Computed values

Compound; Space group; System; Theory; Remark; Highest Γ-point phonon frequency [cm⁻¹]
hcp Y; P63/mmc; +2.4% biaxial strain in the (0001) plane; DFT-r2SCAN; without LO-TO splitting; 163
orthorhombic SnSi₃C₂Ge₂; Cmm2, No. 35; -; PET-OMat-S (machine-learned potential); without LO-TO splitting; 712
tetragonal LuSiGeNbO₈; I4̄m2, No. 119; -; MACE-MPA-0 (machine-learned potential); without LO-TO splitting; 984
monoclinic PtTi₂ZrSi₄; Pm, No. 6; -; PET-OMat-S (machine-learned potential); without LO-TO splitting; 383